We ran RPBE-D3//r2SCAN+rVV10 on AlMe2Cl adsorbed on bare Si(111), with adatoms and rest atoms (2×2) (coverage 0.65 per nm², intact) (remark: the same calculation in r2SCAN+rVV10 missed its lab check; partly dissociated, with a bond stretched by over 18%; at best metastable, as a reacted form is lower in r2SCAN+rVV10) and found that its adsorption energy relative to ½ [AlMe2Cl]2 is -0.74 eV.